First-principles data

Task: estimate the r2SCAN on r2SCAN+rVV10 geometries result for the reaction Si-N + NH3 → Si-NH2 + H-N of one molecule with one Si-N bond in Si52N56H16 supercell representing Si-rich amorphous SiN:H with 13 at% H (single typical site: bond length 1.75 Å, Si under attack with 4 N neighbors, departing N with 3 Si neighbors and angles to the bond of 118° and 127°) (remark: barely checked against measurements; the glass is a bond-switching model; probably about 0.2 eV too low, to judge by coupled cluster on molecules; the attacked bond doesn't fully break; a higher saddle may lie on the way).
Answer: transition-state energy relative to the gas-phase molecule and pristine glass 2.85 eV and reaction barrier measured from the molecule's most stable state beside the bond 3.20 eV